compound  space group  method  Voigt–Reuss–Hill shear modulus [GPa]  polycrystalline Young's modulus (Hill) [GPa]  elastic stiffness coefficient c11 [GPa]  elastic stiffness coefficient c12 [GPa]  elastic stiffness coefficient c13 [GPa]  elastic stiffness coefficient c33 [GPa]
ordered Sr0.5Ba0.5TiN2  P4mm  PET-OMat-S (machine-learned potential)  48.43  126.9  171.8  144.2  68.35  136.0